Computed values

| formula | symmetry | functional | result |
|---|---|---|---|
| Ba₂Al₆SnTe₁₂ | C2 | at 0 K, r2SCAN | largest linear electro-optic coefficient at constant strain 24.47 pm/V; maximum clamped electro-optic figure of merit n³r 429.4 pm/V; highest ratio of constant-strain n³r to relative permittivity along the field 18.65 pm/V |
| KNaSb₂Se₄ | P1 | at 0 K, r2SCAN+rVV10 | largest linear electro-optic coefficient at constant strain 29.64 pm/V; largest product of refractive index cubed and clamped Pockels coefficient 678.3 pm/V; maximum clamped electro-optic figure of merit n³r/ε (ε along the field) 51.16 pm/V |